First-principles data

| crystal | system | functional | remark | result |
|---|---|---|---|---|
| low-density a-InGaZnO4 model with ρ = 5.24 g·cm⁻³ | O atom (bonded to 2 Ga and 1 Zn at 1.82 to 2.07 Å), non-defective cell, melt-quench realization 2 | LAK on r2SCAN geometries | such values missed their lab check; a learned potential made the glass; the sign means little, as η is near 1 | ¹⁷O quadrupole coupling constant (C_Q) -4.48 MHz |
| isolated Na⁰–Ge⁰ atom pair | lowest state found, E(AB) − E(A) − E(B) | scalar-relativistic MP2 | not checked against measurements | interaction energy at a separation of 0.15 Å 11674.0 eV; interaction energy at a separation of 0.2 Å 6740.3 eV; interaction energy at a separation of 0.25 Å 4298.4 eV; interaction energy at a separation of 0.3 Å 2816.5 eV; interaction energy at a separation of 0.35 Å 1908.8 eV; interaction energy at a separation of 0.4 Å 1334.9 eV |
| interstitial B atom in the subsurface layers of the Al/Sc-terminated Al3Sc(111) slab | 1.1 B atoms/nm², lowest-energy site 2.15–4.3 Å below the surface | rev-vdW-DF2 | a host atom moved far off its site | signed vertical distance of B above the clean slab's top atoms -3.01 angstrom; shortest d(B–Al) 2.14 angstrom; Bader charge on B -2.56 e |
| a-SiO2 functionalized with OH at 4.1 groups/nm² | C atom (in a molecule with no bond to the surface; bonded to 2 H, N and C; one of 2 alike) of intact adsorbed trimethyl(pyrrolidino)silane, adsorbate coverage of 0.69 per nm² | r2SCAN ΔSCF on r2SCAN+rVV10 geometries | its lab check passed, but had no case like this; one small patch, and a learned potential made the glass; the surface is metastable, as it has a lower form; at best metastable, as a reacted form is lower | C 1s binding energy (referenced to the vacuum level of the adsorbate-free surface, calibrated to one measured line) 291.07 eV |
| slab model of the monoclinic ZrO2 (010) surface (P21/c, free-standing, 6 cation layers) | after adsorption of 2 HF per 27 Å² on each of the two surfaces | LDA on r2SCAN+rVV10 geometries | not checked against measurements; sensitive to the arrangement of H | absolute electrostatic potential energy difference between the vacuum regions on either side of the slab 0.00 eV |
| gas-phase dissociative ionization e⁻ + MoCpCl(CO)2 → MoCp(CO)2 + Cl⁺ + 2 e⁻ | - | PBE0-D3(BJ)//ωB97X-D3(BJ) | not checked against measurements; a ground state's spin is unsure | reaction threshold energy from thermochemistry at 0 K 16.88 eV |
| isolated Rh⁰–Ir⁰ atom pair | lowest state found, E(AB) − E(A) − E(B) | scalar-relativistic ωB97M-V | not checked against measurements; lacks spin-orbit coupling, which matters here | interaction energy at a separation of 1.1 Å 147.5 eV; interaction energy at a separation of 1.2 Å 89.06 eV; interaction energy at a separation of 1.3 Å 53.26 eV; interaction energy at a separation of 1.4 Å 31.50 eV; interaction energy at a separation of 1.5 Å 18.05 eV; interaction energy at a separation of 1.6 Å 9.656 eV |
| ion-pair production in the gas phase (e + PbBr2 → PbBr⁺ + Br⁻ + e) | - | B2GP-PLYP-D3(BJ)//ωB97X-D3(BJ) | not checked against measurements | reaction threshold energy from thermochemistry at 0 K 6.97 eV |